Relaxed structures from a DFT study of cyclo[C(CCH)CCHCHCH] adsorbed on Rh(211) precovered with 15.0 O per nm²

They can include metastable forms and reference structures, such as a clean host or a free molecule. Learned potentials proposed many of the starting structures, and made any amorphous part.

A slab (C7H4O16Rh72), relaxed in rev-vdW-DF2 with the first 36 atoms held:
99
Lattice="10.4379 0 0 -2.0876 10.227 0 0 0 27.5" pbc="T T F"
Rh 9.394 0.852 6
Rh 7.307 2.557 6
Rh 5.219 4.261 6
Rh 3.131 5.966 6
Rh 1.044 7.67 6
Rh -1.044 9.375 6
Rh 3.479 0 6.778
Rh 1.392 1.704 6.778
Rh -0.696 3.409 6.778
Rh 7.654 5.114 6.778
Rh 5.567 6.818 6.778
Rh 3.479 8.523 6.778
Rh 5.915 0.852 7.556
Rh 3.827 2.557 7.556
Rh 1.74 4.261 7.556
Rh -0.348 5.966 7.556
Rh 8.002 7.67 7.556
Rh 5.915 9.375 7.556
Rh 0 0 8.334
Rh 8.35 1.704 8.334
Rh 6.263 3.409 8.334
Rh 4.175 5.114 8.334
Rh 2.088 6.818 8.334
Rh 0 8.523 8.334
Rh 2.436 0.852 9.112
Rh 0.348 2.557 9.112
Rh 8.698 4.261 9.112
Rh 6.611 5.966 9.112
Rh 4.523 7.67 9.112
Rh 2.436 9.375 9.112
Rh 6.959 0 9.89
Rh 4.871 1.704 9.89
Rh 2.783 3.409 9.89
Rh 0.696 5.114 9.89
Rh -1.392 6.818 9.89
Rh 6.959 8.523 9.89
Rh 9.395 0.855 10.64
Rh 7.297 2.548 10.668
Rh 5.216 4.262 10.67
Rh 3.132 5.966 10.672
Rh 1.046 7.672 10.652
Rh -1.039 9.38 10.668
Rh 1.394 1.699 11.431
Rh 9.736 3.409 11.424
Rh 7.652 5.108 11.429
Rh 5.571 6.819 11.435
Rh 3.477 8.519 11.443
Rh 1.4 10.22 11.439
Rh 5.896 0.837 12.186
Rh 3.811 2.545 12.195
Rh 1.726 4.223 12.184
Rh -0.357 5.952 12.19
Rh 7.985 7.669 12.17
Rh 5.915 9.379 12.18
Rh 8.318 1.664 12.975
Rh 6.204 3.361 13.032
Rh 4.113 5.084 13.031
Rh 2.024 6.846 13.014
Rh 0.022 8.45 12.994
Rh 8.303 10.2 12.978
Rh 2.53 9.445 13.822
Rh 2.535 0.947 13.896
Rh 0.385 2.597 13.919
Rh 8.751 4.323 13.88
Rh 6.738 6.092 13.904
Rh 4.711 7.86 13.887
O 3.429 6.412 14.31
O -0.777 9.666 14.308
O 9.551 1.055 14.42
O 7.546 2.826 14.377
O 5.492 4.634 14.354
Rh 0.709 5.241 14.667
Rh -1.238 6.862 14.724
O 0.801 7.316 14.693
Rh 2.826 3.527 14.81
Rh 4.97 1.74 14.854
Rh 7.169 0.105 14.984
Rh 7.184 8.664 15.084
O 3.789 8.931 15.248
O 3.775 0.273 15.265
O 1.674 2.039 15.303
O -0.406 3.764 15.295
O 7.98 5.471 15.304
O 5.949 7.23 15.295
O 4.293 3.141 15.936
O 2.138 4.944 15.886
O 6.333 1.37 16.132
O 8.68 8.082 16.097
H 9.765 1.304 16.637
C 6.276 9.756 16.555
C 9.176 0.568 17.173
H 3.314 6.167 17.427
C 3.99 6.989 17.577
C 4.762 7.932 17.641
C 5.642 9.009 17.714
C 9.078 0.451 18.541
C 6.11 9.596 18.875
H 9.59 1.084 19.263
H 5.845 9.274 19.88

A slab (C7H4O16Rh72), relaxed in rev-vdW-DF2 with the first 36 atoms held:
99
Lattice="10.4379 0 0 -2.0876 10.227 0 0 0 27.5" pbc="T T F"
Rh 9.394 0.852 6
Rh 7.307 2.557 6
Rh 5.219 4.261 6
Rh 3.131 5.966 6
Rh 1.044 7.67 6
Rh -1.044 9.375 6
Rh 3.479 0 6.778
Rh 1.392 1.704 6.778
Rh -0.696 3.409 6.778
Rh 7.654 5.114 6.778
Rh 5.567 6.818 6.778
Rh 3.479 8.523 6.778
Rh 5.915 0.852 7.556
Rh 3.827 2.557 7.556
Rh 1.74 4.261 7.556
Rh -0.348 5.966 7.556
Rh 8.002 7.67 7.556
Rh 5.915 9.375 7.556
Rh 0 0 8.334
Rh 8.35 1.704 8.334
Rh 6.263 3.409 8.334
Rh 4.175 5.114 8.334
Rh 2.088 6.818 8.334
Rh 0 8.523 8.334
Rh 2.436 0.852 9.112
Rh 0.348 2.557 9.112
Rh 8.698 4.261 9.112
Rh 6.611 5.966 9.112
Rh 4.523 7.67 9.112
Rh 2.436 9.375 9.112
Rh 6.959 0 9.89
Rh 4.871 1.704 9.89
Rh 2.783 3.409 9.89
Rh 0.696 5.114 9.89
Rh -1.392 6.818 9.89
Rh 6.959 8.523 9.89
Rh 9.386 0.842 10.661
Rh 7.307 2.559 10.657
Rh 5.221 4.264 10.667
Rh 3.133 5.967 10.655
Rh 1.046 7.673 10.667
Rh -1.042 9.376 10.658
Rh 3.481 0 11.432
Rh 1.386 1.7 11.429
Rh 9.739 3.402 11.429
Rh 7.654 5.115 11.432
Rh 5.563 6.821 11.442
Rh 3.483 8.519 11.442
Rh 5.907 0.85 12.176
Rh 3.823 2.532 12.175
Rh 1.725 4.243 12.192
Rh -0.371 5.956 12.175
Rh 8.002 7.661 12.177
Rh 5.909 9.366 12.201
Rh 8.308 1.659 12.998
Rh 6.212 3.377 13.008
Rh 4.104 5.136 13.009
Rh 2.124 6.753 13.01
Rh -0.019 8.466 13.009
Rh 8.315 10.176 12.999
Rh 4.609 7.777 13.818
Rh 2.518 0.955 13.918
Rh 0.375 2.589 13.885
Rh 8.78 4.359 13.918
Rh 6.745 6.121 13.882
Rh 2.564 9.541 13.883
O 5.484 4.665 14.31
O 1.39 8.013 14.311
O 9.565 1.062 14.415
O 7.548 2.868 14.361
O -0.784 9.676 14.36
Rh 2.789 3.533 14.676
Rh 0.817 5.143 14.675
O 2.848 5.619 14.691
Rh 4.956 1.877 14.937
Rh -1.242 6.933 14.929
Rh 7.081 0.105 14.984
Rh 7.034 8.661 14.976
O 3.797 0.393 15.307
O 1.667 2.071 15.303
O -0.392 3.752 15.303
O 7.974 5.501 15.306
O 5.839 7.188 15.252
O 3.79 8.867 15.254
O 0.295 6.456 15.944
O 4.175 3.285 15.95
O 6.353 1.431 16.134
O 8.483 8.218 16.124
C 6.213 9.733 16.529
H 9.731 1.253 16.61
C 9.136 0.523 17.148
H 3.272 6.119 17.581
C 3.947 6.949 17.641
C 4.717 7.895 17.643
C 5.598 8.974 17.691
C 9.047 0.405 18.516
C 6.078 9.552 18.852
H 9.567 1.034 19.237
H 5.818 9.227 19.857

A slab (C7H4O16Rh72), relaxed in rev-vdW-DF2 with the first 36 atoms held:
99
Lattice="10.4379 0 0 -2.0876 10.227 0 0 0 27.5" pbc="T T F"
Rh 9.394 0.852 6
Rh 7.307 2.557 6
Rh 5.219 4.261 6
Rh 3.131 5.966 6
Rh 1.044 7.67 6
Rh -1.044 9.375 6
Rh 3.479 0 6.778
Rh 1.392 1.704 6.778
Rh -0.696 3.409 6.778
Rh 7.654 5.114 6.778
Rh 5.567 6.818 6.778
Rh 3.479 8.523 6.778
Rh 5.915 0.852 7.556
Rh 3.827 2.557 7.556
Rh 1.74 4.261 7.556
Rh -0.348 5.966 7.556
Rh 8.002 7.67 7.556
Rh 5.915 9.375 7.556
Rh 0 0 8.334
Rh 8.35 1.704 8.334
Rh 6.263 3.409 8.334
Rh 4.175 5.114 8.334
Rh 2.088 6.818 8.334
Rh 0 8.523 8.334
Rh 2.436 0.852 9.112
Rh 0.348 2.557 9.112
Rh 8.698 4.261 9.112
Rh 6.611 5.966 9.112
Rh 4.523 7.67 9.112
Rh 2.436 9.375 9.112
Rh 6.959 0 9.89
Rh 4.871 1.704 9.89
Rh 2.783 3.409 9.89
Rh 0.696 5.114 9.89
Rh -1.392 6.818 9.89
Rh 6.959 8.523 9.89
Rh 9.377 0.853 10.643
Rh -1.044 9.379 10.649
Rh 7.303 2.561 10.674
Rh 5.215 4.258 10.678
Rh 3.128 5.964 10.65
Rh 1.04 7.679 10.701
Rh 1.391 1.699 11.424
Rh 9.737 3.41 11.431
Rh 5.566 6.807 11.444
Rh 3.48 8.512 11.428
Rh 1.39 10.221 11.445
Rh 7.655 5.114 11.451
Rh 5.903 0.836 12.191
Rh 3.826 2.528 12.159
Rh 1.726 4.244 12.191
Rh -0.365 5.981 12.171
Rh 7.996 7.691 12.176
Rh 5.879 9.354 12.189
Rh 8.313 10.202 12.93
Rh 8.31 1.643 13.04
Rh 6.214 3.371 13.045
Rh 4.129 5.123 13.021
Rh 2.115 6.723 12.984
Rh -0.166 8.566 13.053
Rh 2.483 0.869 13.811
Rh 4.614 7.72 13.814
Rh 0.394 2.59 13.873
Rh 8.89 4.45 13.921
Rh 6.839 6.188 13.912
Rh 2.524 9.431 13.875
O 7.635 2.972 14.33
O 5.56 4.716 14.31
O 1.256 7.933 14.258
O 9.669 1.069 14.382
Rh 2.817 3.484 14.658
Rh 0.888 5.134 14.722
O 2.905 5.585 14.696
Rh 4.929 1.775 14.783
Rh 5.008 10.205 14.775
O -1.104 8.75 14.87
Rh 7.331 8.508 15.102
O 3.719 0.3 15.244
O 1.697 1.976 15.232
O 5.836 7.216 15.242
O -0.341 3.744 15.302
O 3.757 8.769 15.253
O 8.088 5.538 15.35
Rh -1.062 6.965 15.719
O 6.436 1.393 15.845
O 4.243 3.184 15.865
O 6.338 9.795 16.078
O 0.442 6.144 16.33
C 8.059 7.818 16.965
H 6.621 6.107 17.329
C 1.992 0.503 17.621
H 2.768 1.238 17.553
C 7.104 7.001 17.713
C -0.97 9.885 17.691
C 8.488 8.913 17.896
C 6.923 7.576 18.942
C 7.763 8.742 19.061
H 6.253 7.212 19.719
H 7.842 9.385 19.935

A slab (O16Rh72), relaxed in rev-vdW-DF2 with the first 36 atoms held:
88
Lattice="10.4379 0 0 -2.0876 10.227 0 0 0 27.5" pbc="T T F"
Rh 9.394 0.852 6
Rh 7.307 2.557 6
Rh 5.219 4.261 6
Rh 3.131 5.966 6
Rh 1.044 7.67 6
Rh -1.044 9.375 6
Rh 3.479 0 6.778
Rh 1.392 1.704 6.778
Rh -0.696 3.409 6.778
Rh 7.654 5.114 6.778
Rh 5.567 6.818 6.778
Rh 3.479 8.523 6.778
Rh 5.915 0.852 7.556
Rh 3.827 2.557 7.556
Rh 1.74 4.261 7.556
Rh -0.348 5.966 7.556
Rh 8.002 7.67 7.556
Rh 5.915 9.375 7.556
Rh 0 0 8.334
Rh 8.35 1.704 8.334
Rh 6.263 3.409 8.334
Rh 4.175 5.114 8.334
Rh 2.088 6.818 8.334
Rh 0 8.523 8.334
Rh 2.436 0.852 9.112
Rh 0.348 2.557 9.112
Rh 8.698 4.261 9.112
Rh 6.611 5.966 9.112
Rh 4.523 7.67 9.112
Rh 2.436 9.375 9.112
Rh 6.959 0 9.89
Rh 4.871 1.704 9.89
Rh 2.783 3.409 9.89
Rh 0.696 5.114 9.89
Rh -1.392 6.818 9.89
Rh 6.959 8.523 9.89
Rh 9.377 0.854 10.642
Rh -1.041 9.378 10.645
Rh 7.303 2.56 10.671
Rh 5.213 4.255 10.678
Rh 3.128 5.967 10.65
Rh 1.043 7.677 10.702
Rh 1.39 1.7 11.427
Rh 9.738 3.405 11.434
Rh 7.657 5.112 11.438
Rh 5.568 6.804 11.438
Rh 3.478 8.512 11.436
Rh 1.384 10.219 11.447
Rh 5.898 0.833 12.197
Rh 3.822 2.527 12.16
Rh 1.729 4.25 12.192
Rh -0.365 5.977 12.18
Rh 7.997 7.678 12.179
Rh 5.878 9.355 12.165
Rh 8.321 10.207 12.929
Rh 8.304 1.636 13.036
Rh 6.212 3.36 13.043
Rh 4.132 5.12 13.011
Rh 2.125 6.731 13.003
Rh -0.143 8.575 13.037
Rh 2.48 0.884 13.823
Rh 4.627 7.713 13.846
Rh 0.411 2.642 13.868
Rh 8.868 4.426 13.949
Rh 6.789 6.104 13.871
Rh 2.532 9.444 13.896
O 9.703 1.125 14.348
O 7.631 2.955 14.33
O 5.516 4.661 14.329
O 1.259 7.951 14.277
Rh 2.784 3.521 14.665
O 2.911 5.63 14.685
Rh 7.26 8.502 14.714
Rh 4.9 1.773 14.8
Rh 0.874 5.188 14.789
O -1.173 8.751 14.831
Rh 5.016 10.211 14.82
O 1.688 1.987 15.237
O 5.876 7.17 15.248
O 3.698 0.298 15.261
O -0.342 3.76 15.322
O 8.027 5.541 15.344
O 3.774 8.771 15.268
Rh -1.122 6.962 15.517
O 6.427 1.406 15.853
O 4.216 3.204 15.856
O 6.525 9.778 15.911
O 0.312 6.215 16.335
